Calculated properties

## Ti₅Ru₄Rh(110) slab in P4/mmm, #123, 8.6 Å film
DFT (PBEsol) results
density of states within about 0.2 eV of the Fermi level: 0.706 states/eV per atom

## stannite-type Cu₂ZnSnSe₄, Ge atom occupying a Se lattice site (Ge_Se), 1 in 16
r2SCAN meta-GGA results
calculated gap between filled and empty levels: 0.000 eV

## MnTiVSe4 in P1, Ru substituting for Ti, 1 in 4
HSE06 hybrid DFT results
calculated widest gap near the Fermi level: 1.155 eV
calculated gap between filled and empty levels: 1.155 eV
net spin moment of the cell: 0.000 μB
largest spin moment on one atom: 4.524 μB

## ordered Hf₀.₂₅Zr₀.₇₅P in P3m1, #156
r2SCAN meta-GGA results
lattice constant a: 3.698 Å
lattice constant c: 12.52 Å

## SrLa₂HfO₆ in R3, #146, neutral Sr monovacancy (V_Sr), 40-atom cell
DFT (PBEsol) results
net spin moment of the cell: 2 μB
largest spin moment on one atom: 0.193 μB

## Ti₂CrCo(110) slab in Fm3̄m, #225, 4.2 Å film
MACE-MPA-0 (machine-learned potential) results
surface energy: 1.84 J/m2

## RuNi₂Cu₂Al₅, (110)-oriented film, about 8 Å thick (on the ordered crystal's own axes)
optB88-vdW results
work function: 4.96 eV

## InGa₄As₂Sb₃ in I4̄m2, #119
DFT (PBEsol) results
energy of formation: -0.14 eV/atom